Calculated properties

According to PET-OMAD-S (machine-learned potential), AlIrHfMg (space group F-43m, no. 216) has a Voigt–Reuss–Hill shear modulus of 50.26 GPa, a Young's modulus (Voigt–Reuss–Hill average) of 135.2 GPa, a C11 of 173.4 GPa, a C12 of 132.0 GPa, a C44 of 89.63 GPa and a VRH Poisson's ratio of 0.345.
According to r2SCAN, Ti3Si4C7 (space group R3m, no. 160) (-2% biaxial strain in the (10-10) plane) has a c-axis length of 54.52 Å, a density of 3.614 g/cm³, an average nearest-neighbor distance of 1.903 Å, a shortest center-to-vertex distance in the Ti coordination polyhedron of 1.957 Å, a maximum first-shell bond length around titanium of 2.049 Å and a lattice strain Δd/d0 of the (10-10) planes of 1.130 %.
At the HSE06 level, ordered In0.5Ga0.25Al0.25As0.5P0.5 (space group Cm, no. 8) shows a density of 4.615 g/cm³, an average nearest-neighbor distance of 2.444 Å, a lattice parameter along the a axis of 13.59 Å, a b-axis length of 4.083 Å, a c-axis length of 7.088 Å and an angle between the a and c axes of the conventional cell of 99.91 deg.
According to r2SCAN, Ni3Zn2As (space group R-3m, no. 166) (remark: doubtful: the average over energy may be far from the value at the Fermi level itself, and can even change the other way) has a DOS within ~0.2 eV of EF of 0.537 states/eV per atom.